{"compound": "one N atom replacing one O atom in amorphous In-Ga-Zn oxide (In:Ga:Zn atomic ratio 2:1:2)", "system": "for E_F at the conduction band minimum and ½N2 and ½O2 reservoirs, at the oxygen site formerly bound to gallium at 1.78 and 1.91 Å and indium at 2.15 Å", "method": "r²SCAN", "remark": "a learned potential made the glass; not checked against measurements, and a related check on crystals missed; a single hole may be bound too weakly; one site in one model", "defect formation energy, q = 0 [eV]": 4.82}
{"compound": "CH3CH(CH2)CH3 adsorbed on the Al/Ir-terminated IrAl(110) surface", "method": "optB88-vdW//rev-vdW-DF2", "remark": "the same calculation in rev-vdW-DF2 missed its lab check", "formation energy (reference species: CH4(g), H2(g)) [eV]": 2.08}
{"compound": "O-site Cl in amorphous Ga-Zn mixed oxide ([Ga]:[Zn] = 1:1)", "system": "O site originally coordinated by two Ga (1.92, 1.96 Å) and two Zn (2.00, 2.21 Å), Fermi level at the CBM, relative to ½Cl2 and ½O2", "method": "DD-PBE0", "remark": "a learned potential made the glass; not checked against measurements; one site in one model; the ion has left its site, so it's more like an interstitial near a neutral vacancy; includes a lasting rearrangement of the glass", "defect formation energy, q = -1 [eV]": 1.83}
{"compound": "Mo(CH3C(CH2)(CH3)N) adsorbed on Mo(111)", "method": "optB88-vdW//rev-vdW-DF2", "remark": "the same calculation in rev-vdW-DF2 missed its lab check", "E_form using solid Mo and CH4, NH3 and H2 gases as references [eV]": 1.81}
{"compound": "CH3CHCHC adsorbed on the Al/Rh-terminated RhAl(110) surface", "method": "optB88-vdW//rev-vdW-DF2", "remark": "the same calculation in rev-vdW-DF2 missed its lab check", "formation energy (reference species: CH4(g), H2(g)) [eV]": 4.23}
{"compound": "interstitial O in amorphous In-Zn oxide (In:Zn = 1:3)", "system": "at a site where it rests at charge 0 as a peroxide ion, with O bonded to Zn at 1.95 Å, In at 2.21 Å, and O bonded to Zn at 1.95 Å, Zn at 2.06 Å, Fermi level at the conduction band minimum, against ½O2", "method": "HSE06 (relaxed in HSE06)", "remark": "a learned potential made the glass; not checked against measurements, and a related check on crystals missed; one site in one model", "defect formation energy, q = 0 [eV]": 0.55}
{"compound": "AlF2 adsorbed on W(110)", "method": "r²SCAN+rVV10//rev-vdW-DF2", "remark": "the same calculation in rev-vdW-DF2 missed its lab check", "reaction energy of formation from solid aluminum, gaseous HF and gaseous H2 [eV]": -4.31}
{"compound": "SiHN(CH3)2 adsorbed on Si-terminated MnP-type RhSi(011) (axes b < a < c)", "method": "RPBE//rev-vdW-DF2", "remark": "the same calculation in rev-vdW-DF2 missed its lab check", "formation energy referenced to gas-phase CH4, NH3, SiH4 and H2 [eV]": 1.14}
{"compound": "Al(CH2CHCH2) adsorbed on the Al/Ni-terminated NiAl(110) surface", "method": "rev-vdW-DF2", "remark": "this method missed its lab check", "reaction energy of formation from solid aluminum, gaseous CH4 and gaseous H2 [eV]": 2.32}
{"compound": "CH3CCHCCH2(ads) on Al-terminated CuAl2(001), θ phase", "method": "optB88-vdW//rev-vdW-DF2", "remark": "the same calculation in rev-vdW-DF2 missed its lab check", "formation energy (reference species: CH4(g), H2(g)) [eV]": 4.27}
{"compound": "Ta(CH3)3Cl on the Al-terminated (110) surface of Al3Ta", "method": "RPBE//rev-vdW-DF2", "remark": "the same calculation in rev-vdW-DF2 missed its lab check", "E_form using solid Ta and CH4, HCl and H2 gases as references [eV]": 1.55}
{"compound": "O-vacancy defect near the interface of an amorphous Al2O3 film on amorphous In3GaZn2O8", "system": "d = 3.9 Å from interface 1 into a-In3GaZn2O8, first shell 1 Ga / 2 In / 1 Zn, E_F = E_V (a-In3GaZn2O8), μ ref. O2 molecule", "method": "HISS", "remark": "one site in one model; the defect moves or rebonds away from this site; not converged with the cell's size; a lower structure may be missing; not checked against measurements", "formation energy (q = +2) [eV]": -3.03}
{"compound": "Ru(CO)2 adsorbed on O-precovered Ru(0001) with 11.8 O atoms per nm²", "system": "surface cell area 1.02 nm²", "method": "rev-vdW-DF2", "remark": "this method missed its lab check on clean surfaces", "E_form using solid Ru and CH4, H2O and H2 gases as references [eV]": 4.17, "coverage-induced change in adsorption energy from the clean surface (positive if weaker) [eV]": 1.37}
{"compound": "SiH2I_ads on copper (111)", "method": "RPBE//rev-vdW-DF2", "remark": "the same calculation in rev-vdW-DF2 missed its lab check", "ΔE_form with SiH4, HI and H2 gases as the energy reference [eV]": -0.84}
{"compound": "O interstitial in amorphous In-Zn-O (In:Zn = 5:1)", "system": "at a site where it rests at charge 0 as a peroxide ion, with O bonded to Zn at 2.05 Å, In at 2.30 Å, In at 2.37 Å, and O bonded to In at 2.12 Å, In at 2.23 Å, In at 2.39 Å, Fermi level at the conduction band minimum, against ½O2", "method": "r²SCAN", "remark": "a learned potential made the glass; not checked against measurements, and a related check on crystals missed; a single hole may be bound too weakly; one site in one model; includes a lasting rearrangement of the glass", "defect formation energy, q = -1 [eV]": 0.18}
{"compound": "one F atom replacing one O atom in amorphous In-Ga-Zn oxide (In:Ga:Zn atomic ratio 2:2:1)", "system": "for E_F at the conduction band minimum and ½F2 and ½O2 reservoirs, at the oxygen site formerly bound to gallium at 1.88 and 1.93 Å and indium at 2.13 Å", "method": "HSE06 (relaxed in HSE06)", "remark": "a learned potential made the glass; not checked against measurements; one site in one model", "defect formation energy, q = -1 [eV]": 0.70}
{"compound": "V_O filled by two H in amorphous In-Ga-Zn-O, In:Ga:Zn = 4:1:1", "system": "mean over sites, E_F = E_c, versus ½O2 and ½H2", "method": "DD-PBE0", "remark": "a learned potential made the glass; not checked against measurements", "defect formation energy, q = +2 [eV]": 2.63, "defect formation energy, q = 0 [eV]": 3.88}
{"compound": "Ti(HI)NI2 adsorbed on the N/Ti-terminated TiN(100) surface", "method": "rev-vdW-DF2", "remark": "this method missed its lab check; a bond is so stretched that an adsorbate may be little more than its pieces", "E_form using solid Ti and HI, NH3 and H2 gases as references [eV]": -5.08}
{"compound": "F_O in low-density a-InGaZnO4 (4.75 g/cm³)", "system": "O site with Ga–O = 1.82 Å and In–O = 2.15, 2.16 Å before defect formation, E_F = E_CBM, chemical potentials from ½F2 and ½O2", "method": "HSE06 (relaxed in HSE06)", "remark": "a learned potential made the glass; not checked against measurements; one site in one model; includes a lasting rearrangement of the glass", "defect formation energy, q = -1 [eV]": -0.52}
{"compound": "Mo(C6H6) adsorbed on Si-terminated tetragonal MoSi2(112)", "method": "optB88-vdW//rev-vdW-DF2", "remark": "the same calculation in rev-vdW-DF2 missed its lab check", "reaction energy of formation from solid molybdenum, gaseous CH4 and gaseous H2 [eV]": 4.53}
{"compound": "O-vacancy defect near the interface of an amorphous HfO2 film on amorphous InGa3Zn2O8", "system": "distance to interface 1 = 4.4 Å, in a-HfO2, Hf coordination number 3, E_F − E_VBM(a-InGa3Zn2O8) = 0, μ from the O2 molecule", "method": "HISS", "remark": "one site in one model; the defect moves or rebonds away from this site; a lower structure may be missing; not checked against measurements", "formation energy (q = +2) [eV]": -4.79}
{"compound": "MoNBr adsorbed on Mo/N-terminated β-Mo2N(001)", "method": "rev-vdW-DF2", "remark": "this method missed its lab check", "E_form using solid Mo and HBr, NH3 and H2 gases as references [eV]": -1.37}
{"compound": "SiH2N(C(CH3)(NCH(CH3)2))(CH(CH3)2) adsorbed on Ni/Si-terminated NiSi(010) (axes b < a < c)", "method": "optB88-vdW//rev-vdW-DF2", "remark": "the same calculation in rev-vdW-DF2 missed its lab check", "formation energy referenced to gas-phase CH4, NH3, SiH4 and H2 [eV]": 3.82}
{"compound": "N on O's site in amorphous In-Ga-Zn oxide (In:Ga:Zn = 1:3:2)", "system": "at an O site originally bonded to Ga at 1.86 Å, Ga at 1.87 Å, Ga at 2.19 Å, In at 2.30 Å, Fermi level at the conduction band minimum, against ½N2 and ½O2", "method": "HISS", "remark": "a learned potential made the glass; not checked against measurements, and a related check on crystals missed; one site in one model", "defect formation energy, q = -1 [eV]": 3.31}